{"formula": "Mn2CoAl", "sg": "F-43m", "xc": "r2SCAN+DMFT at 600 K with a fixed double counting, paramagnetic, with an assumed rate for phonons", "remark": "sensitive to the assumed scattering", "paramagnet's Seebeck coefficient at 600 K by DMFT [μV/K]": 20}
{"formula": "Ni2MnGa", "sg": "#139", "case": "double counting: fixed, kelvin: 600", "xc": "r2SCAN+DMFT at 600 K with a fixed double counting, paramagnetic, with an assumed rate for phonons", "paramagnet's Seebeck coefficient at 600 K by DMFT [μV/K]": 1}